Calculated properties

HfO4Sn(010) surface (P21/m, no. 11) (3.5 Å thick film) was studied in HSE06@PBE, where its CBM depth below vacuum equals 4.49 eV.